1. diamond-cubic Ge, Zn_Ge center, at the measured lattice, charge -2, atom: Ge with 1 Zn at 2.38 Å and 3 Ge at 2.44 Å, 2.4 Å from the defect: HSE06 ΔSCF on r2SCAN geometries (remark: such values missed their lab check; one k-point can split like atoms by about 0.3 eV) ΔBE(Ge 2p) vs. defect-free bulk -0.98 eV